Calculated properties

At the HSE06 level, CsSr2Cl5 in P4/mmm shows a theoretical band gap of 6.02 eV.